Computed values

According to DFT-PBEsol, the band of the bend of SiH bonded to three Si (8 modes per cell) at the reacting site before the step Si-H* + MoO2Cl2 → Si-MoO2Cl* + HCl on (111) face of silicon with one hydrogen atom chemisorbed on each outermost atom (1.2 nm² cell) (remark: not checked against measurements; rough, from few k-points) has an infrared intensity (per cell, summed over both in-plane directions) of 2500 km/mol.
According to r2SCAN+rVV10, the band of the symmetric C-H stretch of CH3 bonded to N (2 modes per cell) at the reacting site after the step N-H* + Hf(NEtMe)4 → N-Hf(NEtMe)3* + HNEtMe on α-cristobalite SiO2(101) with 4.9 NH2 per nm² (1.6 nm² cell) (remark: not checked against measurements; one of several forms of this termination; the product may have lower forms) has an infrared intensity (per cell, field normal to the surface) of 140 km/mol.